DFT results

Pd₃Sn₂S₂ (space group I2₁3, cubic), neutral Sn self-interstitial, vs. pure elements, 28 atoms/cell; DFT (r2SCAN); defect formation energy 1.87 eV
ZrPS (space group C2/m, monoclinic), neutral Zr self-interstitial, vs. pure elements, 30 atoms/cell; SOGGA (remark: doubtful: it includes the strain energy of another functional's geometry); defect formation energy -0.05 eV
ordered Sn₀.₅Ge₂Si₀.₅N₄ (space group F4̄3m, cubic), neutral interstitial O, vs. pure elements, 28 atoms/cell; LAK (remark: doubtful: it includes the strain energy of another functional's geometry); defect formation energy 0.82 eV
HfFe₄Pd (space group F4̄3m, cubic), neutral Hf-on-Fe antisite defect, vs. pure elements, 24 atoms/cell; DFT (PBEsol); defect formation energy 0.95 eV
YScInAl (space group F4̄3m, cubic), neutral Al-on-Y antisite defect, vs. pure elements, 32 atoms/cell; hybrid DFT (HSE06) (remark: doubtful: it includes the strain energy of another functional's geometry); defect formation energy 1.12 eV
Hf₅AlSn₂ (space group C2/c, monoclinic), neutral Sn-on-Al antisite defect, vs. pure elements, 32 atoms/cell; optB88-vdW (remark: doubtful: it includes the strain energy of another functional's geometry); defect formation energy 0.50 eV
HfZr₂MoN₄ (space group P3m1, trigonal), neutral Zr-on-Hf antisite defect, vs. pure elements, 32 atoms/cell; DFT (PBEsol); defect formation energy -0.13 eV
Y4Co4Ga (space group C2/m), neutral Co vacancy (10-fold site), 27-atom cell, from the pure elements; hybrid DFT (HSE06) (remark: doubtful: it includes the strain energy of another functional's geometry); defect formation energy 0.02 eV